{"formula": "MgCuAgI4", "sg": "Ama2", "xc": "PET-OMat-S (machine-learned potential)", "bulk modulus [GPa]": 14}
{"formula": "Zr3TiSb4", "sg": "P3m1", "xc": "r2SCAN", "bulk modulus [GPa]": 97}